| compound | symmetry | system | functional | remark | result |
|---|---|---|---|---|---|
| Bi₂O₂Se | C2/c | O-on-Se antisite, under the most favorable growth conditions for the defect | r2SCAN+rVV10 with HSE06 band edges | further charges may be stable | ΔEf(q = +2) with the Fermi energy at the VBM -0.72 eV; ΔEf(q = 0) with the Fermi energy at the VBM 0.62 eV |
| GaSr₂BaO₄F | I4/mcm | vanadium dopant on a Ga site, under the most favorable growth conditions for the defect | r2SCAN with HSE06 band edges | further charges may be stable | ΔEf(q = +2) with the Fermi energy at the VBM -5.85 eV; ΔEf(q = +1) with the Fermi energy at the VBM -3.09 eV; ΔEf(q = 0) with the Fermi energy at the VBM 0.67 eV; ΔEf(q = -1) with the Fermi energy at the VBM 5.70 eV; ΔEf(q = -2) with the Fermi energy at the VBM 11.77 eV; ΔEf(q = -3) with the Fermi energy at the VBM 18.01 eV |
| Cu2HfTe3 | C2/m | Cu vacancy, site 4i at 0.29 0 0.58, in the growth that favours it most | r2SCAN with HSE06 band edges | - | ΔEf(q = 0) with the Fermi energy at the VBM 0.15 eV; ΔEf(q = -1) with the Fermi energy at the VBM 0.17 eV |
| Be₂GeSiAs₄ | I4̄ | H interstitial, under the most favorable growth conditions for the defect | r2SCAN with HSE06 band edges | - | ΔEf(q = +1) with the Fermi energy at the VBM 1.40 eV; ΔEf(q = -1) with the Fermi energy at the VBM 2.89 eV |